DFT results

formula, space group, method, remark, result
ordered Al0.25In0.75Sb, "P-43m, No. 215", PBE, doubtful, shear modulus (Hill average) 14.95 GPa; Young's modulus (Hill average) 39.86 GPa; Poisson's ratio (Hill average) 0.333; Vickers hardness (empirical estimate) 2.257 GPa; longitudinal speed of sound in a polycrystal 3.417 km/s; transverse speed of sound in a polycrystal 1.709 km/s
InAlO3, "R3c, No. 161", SevenNet-l3i5 (machine-learned potential), -, shear modulus (Hill average) 91.95 GPa; Young's modulus (Hill average) 233.2 GPa; elastic constant C11 346.7 GPa; elastic constant C12 144.8 GPa; elastic constant C13 82.49 GPa; elastic constant C33 238.8 GPa